Simulation summary

r²SCAN ΔSCF gives a Zn atom (with a share of the trapped electrons; neighbours O at 1.94, 2.06 and 2.15 Å; nearest metal Ga at 2.44 Å; 1.74 Å from the defect) at an O vacancy (charge 0; the missing O was bonded to 1 In, 1 Ga and 2 Zn; nearest metals Zn at 1.7 Å, Ga at 1.8 Å, Zn at 2.3 Å, In at 2.4 Å and Zn at 2.9 Å) in amorphous InGaZnO4 (cooled at 3 K/ps) (remark: not checked against measurements; a learned potential made the glass) a XPS chemical shift ΔE_b of the Zn 2p level relative to its mean in the defect-free film of 0.20 eV.
HSE06 ΔSCF on r²SCAN geometries gives a Zn atom (with a share of the trapped electrons; neighbours O at 1.96, 1.99 and 2.30 Å; nearest metal Zn at 2.42 Å; 3.77 Å from the defect) at interstitial H (charge -1; as a hydroxyl; nearest metals Zn at 2.6 Å, In at 2.7 Å, In at 2.7 Å, In at 2.8 Å and Zn at 3.0 Å) in a-In–Ga–Zn–O with cation ratio In:Ga:Zn = 2:1:2 (remark: not checked against measurements; a learned potential made the glass; metals trap two of the electrons, and in HSE06 such forms are almost never as stable as charge +1; includes a lasting rearrangement of the glass; without the cell's charged background, about 0.2 eV higher per unit of positive charge) a XPS chemical shift ΔE_b of the Zn 2p level relative to its mean in the defect-free film of 0.22 eV.
PBEsol ΔSCF on HSE06 geometries gives a Zn atom (bonded to 4 O at 1.93 to 2.09 Å; 2.1 Å from the defect's centre; 6.8 Å into the amorphous InGaZnO4 from the interface) at an O vacancy (charge +2; 6.4 Å into the amorphous InGaZnO4 from the interface) in a stack of a-Al2O3/a-InGaZnO4 stack (remark: atoms' shifts narrowly missed their lab check; one small model of the interface; includes a wider rearrangement of the stack; atoms move off their sites; the defect has rebonded away from its first site) a Zn 2p core-electron binding energy shift (ΔCEBE), zeroed at the interior average of the amorphous InGaZnO4 film without the defect of 0.37 eV, an initial-state (IS) core-level shift ΔE_IS of Zn 2p, with the mean binding energy inside the defect-free amorphous InGaZnO4 taken as zero of 0.41 eV and a Zn 2p CLS, screening part (ref. mean line inside defect-free a-InGaZnO4) of -0.04 eV.
r²SCAN ΔSCF gives a Zn atom (with a share of the trapped electrons; neighbours O at 1.99, 1.99 and 2.01 Å; nearest metal Zn at 2.64 Å; 1.71 Å from the defect) at an O vacancy (charge 0; the missing O was bonded to 4 Zn; nearest metals Zn at 1.7 Å, Zn at 1.8 Å, Zn at 2.0 Å, Zn at 2.1 Å and Zn at 2.8 Å) in a-In–Ga–Zn–O with cation ratio In:Ga:Zn = 1:1:4 (remark: not checked against measurements; a learned potential made the glass) a XPS chemical shift ΔE_b of the Zn 2p level relative to its mean in the defect-free film of -0.06 eV.
HSE06 ΔSCF on r²SCAN geometries gives the nearest metal to an H on metal at an O vacancy holding two H (charge 0) in a-In–Ga–Zn–O with cation ratio In:Ga:Zn = 1:1:2 (remark: not checked against measurements; a learned potential made the glass; some sites include a lasting rearrangement of the glass) a Zn 2p core-level binding energy shift relative to the Zn average in the defect-free film (maximum over 4 sites where the atom is Zn) of 0.51 eV and an intersite spread in the chemical shift of the Zn 2p photoelectron binding energy (1σ, restricted to the 4 sites where that atom is Zn) of 0.48 eV.
r²SCAN ΔSCF predicts that a Zn atom (neighbours O at 1.93, 1.96, 2.16 and 2.30 Å; H at 1.63 Å; nearest metal Zn at 2.55 Å; 1.63 Å from the defect) at interstitial H (charge -1; as H on metal; nearest metals Zn at 1.6 Å, Zn at 1.8 Å, Zn at 1.8 Å, Zn at 2.5 Å and Zn at 3.3 Å) in amorphous In-Zn oxide (In:Zn = 1:3) (remark: not checked against measurements; a learned potential made the glass; usually not the lowest form at this charge; without the cell's charged background, about 0.2 eV higher per unit of positive charge) has a XPS chemical shift ΔE_b of the Zn 2p level relative to its mean in the defect-free film of 0.04 eV.
HSE06 ΔSCF on r²SCAN geometries gives a Zn atom (neighbours O at 1.96, 1.97, 2.01 and 2.05 Å; nearest metal Ga at 2.91 Å; 2.12 Å from the defect) at an O vacancy (charge +2; the missing O was bonded to 2 In and 2 Zn; nearest metals Zn at 1.8 Å, Zn at 2.1 Å, In at 2.3 Å, In at 2.7 Å and Ga at 3.3 Å) in amorphous In-Ga-Zn oxide (In:Ga:Zn = 2:1:1) (remark: not checked against measurements; a learned potential made the glass; includes a lasting rearrangement of the glass; without the cell's charged background, about 0.2 eV higher per unit of positive charge) a XPS chemical shift ΔE_b of the Zn 2p level relative to its mean in the defect-free film of 0.23 eV.
r²SCAN ΔSCF gives a Zn atom (neighbours O at 1.99, 2.01, 2.10 and 2.11 Å; H at 1.82 Å; nearest metal Zn at 2.92 Å; 1.82 Å from the defect) at interstitial H (charge -1; as H on metal; nearest metals Zn at 1.8 Å, In at 1.9 Å, Zn at 2.8 Å, Ga at 3.0 Å and Zn at 3.2 Å) in a-In–Ga–Zn–O with cation ratio In:Ga:Zn = 1:2:1 (remark: not checked against measurements; a learned potential made the glass; usually not the lowest form at this charge; includes a lasting rearrangement of the glass; without the cell's charged background, about 0.2 eV higher per unit of positive charge) a XPS chemical shift ΔE_b of the Zn 2p level relative to its mean in the defect-free film of -0.47 eV.